First-principles data

oxygen vacancy with incorporated sulfur near the interface between amorphous ZrO2 and the amorphous Al2O3 beneath it, 0.1 Å deep in a-Al2O3, measured from interface 1 / DFT (r2SCAN) (remark: one site in one model; includes a wider rearrangement of the stack; a lower structure may be missing; not checked against measurements) / passivation energy referenced to crystalline orthorhombic S8, negative when exothermic, with E_F at mid-gap of amorphous ZrO2 0.28 eV / E_pass for H2S passivation with H2 evolution, negative if exothermic, E_F = midgap of amorphous ZrO2 0.57 eV
regular Si-Si bond with an added S atom near the Si4O5N2/Si(001) interface, distance from interface 1 into the Si: 1.0 Å / hybrid DFT (HSE06) (remark: one site in one model; not checked against measurements) / passivation reaction energy (negative if exothermic) exchanging atoms with orthorhombic S8 (Fermi level at mid-gap of Si) -0.68 eV / energy of passivation by H2S with release of H2 (exothermic if negative), Fermi level at mid-gap of silicon -0.26 eV